Computed values

r²SCAN run on CaCuPtO4 (space group C2/c) finished: net moment = 0.0 μB/atom
r²SCAN run on Rb2CoTe3O12 (space group R-3m) finished: net moment = 0.0 μB/atom
r²SCAN+D3 run on ZrCl3 (space group P63/mcm) (remark: in its own antiferromagnetic order) finished: net moment = 0.0 μB/atom
r²SCAN+rVV10 run on Ba6RhN (space group C2/m) finished: net moment = 0.0 μB/atom
r²SCAN run on La2Nb2Ge2N (space group I4/mmm) finished: net moment = 0.0 μB/atom
GGA-PBEsol run on cubic pyrochlore Cd2Re2O7 finished: net moment = 0.0 μB/atom
r²SCAN run on CaLaAg (space group I4mm) finished: net moment = 0.0 μB/atom
r²SCAN run on Ba6PtCu (space group R-3) finished: net moment = 0.1 μB/atom
r²SCAN+rVV10 run on Ba6IrS2Br3 (space group C2/m) finished: net moment = 0.0 μB/atom
r²SCAN run on Na4MnNp3N8 (space group P-1) finished: net moment = 0.4 μB/atom
r²SCAN+rVV10 run on Ba5As3 (space group P63/mcm) finished: net moment = 0.0 μB/atom
r²SCAN run on La2Y3N4 (space group C2/m) finished: net moment = 0.0 μB/atom